First-principles data

PBEsol on r2SCAN+rVV10 geometries run on rutile polymorph of TiO2, (100) film clamped to the lattice of SnO2, space group Pnn2, the ideal rutile cell's axes (remark: not checked against measurements) finished: mean Born effective charge of Ti along a = 5.61 e, mean Born effective charge of Ti along b = 6.41 e, mean Born effective charge of Ti along c = 5.74 e, mean Born effective charge of O along a = -2.81 e, mean Born effective charge of O along b = -3.20 e, mean Born effective charge of O along c = -2.87 e
r2SCAN-D4//ωB97X-D3(BJ) run on the gas-phase dissociative ionization e⁻ + PCl2Br → PCl2⁺ + Br + 2 e⁻ (remark: not checked against measurements) finished: thermochemical threshold energy at 0 K = 11.31 eV
r2SCAN+rVV10 run on InF3(01-12) surface, reaction In* + PMe3(g) → In(PMe3)* at a top In atom (originally bonded to 6 F), surface unit cell of 1.17 nm² (remark: not checked against measurements) finished: reaction energy of the ligand's uptake = -1.63 eV
r2SCAN meta-GGA run on non-crystalline In–Ga–Zn oxide with [In]:[Ga]:[Zn] = 2:1:1, O atom (bonded to 1 In, 1 Ga and 1 Zn; 1.89 Å from the defect) at interstitial H (charge +1; as a hydroxyl; nearest metals In at 2.5 Å, Ga at 2.7 Å, In at 2.7 Å, In at 2.8 Å and In at 3.1 Å) (remark: not checked against measurements; a learned potential made the glass; without the cell's charged background, about 0.2 eV higher per unit of positive charge; with the core hole its sign may differ) finished: initial-state O 1s binding-energy shift (relative to its element's mean in the defect-free film) = 0.36 eV, initial-state O 1s binding-energy shift (relative to the same atom without the defect) = 0.31 eV